Simulation summary

otherwise H-covered Si(001)-2×1, reaction PH2C(CH3)3(g) → PHC(CH3)3* + H* (dissociative adsorption) at neighbouring atoms of two dimers in one row (bare Si and bare Si), 2.36 nm² cell; r2SCAN+rVV10 (remark: this method missed its lab check on barriers); activation barrier (from the adsorbed state): 0.18 eV; transition-state energy (relative to the separated reactants): -1.35 eV; reverse barrier: 1.34 eV
(101) surface of α-cristobalite SiO2 bearing 2.4 trimethylsiloxy and 2.4 OH groups per nm², etch step (*O)Si(CH3)3 + HF(g) → (*O)SiF(CH3)2 + CH4(g) (HF replacing CH3), A = 1.63 nm² per surface cell; ωB97M-V//r2SCAN+rVV10 (remark: r2SCAN+rVV10 missed its lab check on barriers); activation barrier (from the adsorbed state): 1.73 eV; transition-state energy (relative to the separated reactants): 1.36 eV; reverse barrier (from the adsorbed products): 3.27 eV